Simulation summary

At the HSE level, Al_In in bixbyite In2O3 (Ia-3, #206) (charge +1, spin 1/2, on the In site with 6 O at a mean 2.19 Å, about C2 symmetry, nucleus: In with 6 O at 2.12 to 2.34 Å, 2.34 Å from the atom with the most spin, mean of 2 alike) (remark: the isotropic part lacks core polarization) shows a smallest-magnitude principal component of the indium-115 hyperfine interaction of -34.1 MHz, an A(¹¹⁵In) principal value (second largest in magnitude) of -34.6 MHz and a largest-magnitude principal component of the indium-115 hyperfine interaction of -38.8 MHz.
According to HSE, the (V_In–W_In) defect complex in InGaZnO4 (P2/m, #10) (Ga and Zn ordered in rows, charge +2, spin 1, on the In site with 6 O at a mean 2.19 Å and the In site with 6 O at a mean 2.19 Å, about C2 symmetry, nucleus: In with 6 O at 2.13 to 2.21 Å, 2.19 Å from the atom with the most spin) (remark: the isotropic part lacks core polarization) has a smallest-magnitude principal component of the indium-115 hyperfine interaction of -101 MHz, an A(¹¹⁵In) principal value (second largest in magnitude) of -104 MHz and a largest-magnitude principal component of the indium-115 hyperfine interaction of -105 MHz.